Calculated properties

Compound & Theory & Remark & Inter-sample standard deviation of the long-range activation barrier for migration from the deepest site, charge state +1 [eV] \\
\hline
H at an interstitial site in low-density amorphous InGaZnO4, ρ = 4.75 g cm⁻³ & r²SCAN & a learned potential made the glass; the activation energy is too high, to judge by measurements & 0.22 \\